Task: estimate the r2SCAN+rVV10 result for C18H14FNO2 [P-1].
Answer: conduction-band effective mass 8.70 m_0

Q: What does r2SCAN give for CdPdO3 [R-3]?
A: The conduction-band effective mass is 1.70 m_0.

Task: estimate the r2SCAN result for Ac2CuP2O [C2/m].
Answer: conduction-band effective mass 0.39 m_0

Task: estimate the r2SCAN result for ErHPo [P-6m2].
Answer: conduction-band effective mass 0.36 m_0

Task: estimate the r2SCAN+rVV10 result for CH3NH3SnI3 [Pm].
Answer: conduction-band effective mass 0.23 m_0

Task: estimate the r2SCAN+rVV10 result for CsAs2S4 [P-1].
Answer: conduction-band effective mass 0.90 m_0

Task: estimate the r2SCAN result for matlockite PbClF.
Answer: conduction-band effective mass 0.45 m_0

Task: estimate the r2SCAN+rVV10 result for In2TeSe [P-6m2].
Answer: conduction-band effective mass 0.11 m_0

Q: What does r2SCAN give for CaCuRhF6 [P42nm]?
A: The conduction-band effective mass is 3.70 m_0.

Q: What does r2SCAN give for Rb2NaRh3F12 [R-3m]?
A: The conduction-band effective mass is 4.90 m_0.

Task: estimate the r2SCAN result for RbRuTeO6 [P312].
Answer: conduction-band effective mass 2.70 m_0

Q: What does r2SCAN+rVV10 give for K3Re2NCl10 [I4/mmm]?
A: The conduction-band effective mass is 2.50 m_0.

Task: estimate the r2SCAN+U+rVV10 result for MnSb2F8 [C2/m].
Answer: conduction-band effective mass 1.10 m_0

Task: estimate the r2SCAN result for YBi2O4I [P4/mmm].
Answer: conduction-band effective mass 0.24 m_0

Q: What does r2SCAN+rVV10 give for C8H7FO3 [C2]?
A: The conduction-band effective mass is 1.20 m_0.

Q: What does r2SCAN give for alpha-Na2S2?
A: The conduction-band effective mass is 0.41 m_0.

Task: estimate the r2SCAN result for pectolite (NaCa2Si3O8(OH)).
Answer: conduction-band effective mass 0.49 m_0

Task: estimate the r2SCAN+rVV10 result for CsKMg2As2 [P4mm].
Answer: conduction-band effective mass 0.20 m_0

Task: estimate the r2SCAN result for Cd3O2S [Cc].
Answer: conduction-band effective mass 0.10 m_0

Q: What does r2SCAN+rVV10 give for Ac2NSBr [C2/m]?
A: The conduction-band effective mass is 0.51 m_0.

Q: What does r2SCAN+rVV10 give for CaBr4 [P-1]?
A: The conduction-band effective mass is 0.87 m_0.

Q: What does r2SCAN+rVV10 give for Na2SrThS4 [P2/m]?
A: The conduction-band effective mass is 0.88 m_0.

Task: estimate the r2SCAN+U result for perovskite InCrO3.
Answer: conduction-band effective mass 0.36 m_0

Task: estimate the r2SCAN result for SrAgScSe3 [Pnma].
Answer: conduction-band effective mass 1.10 m_0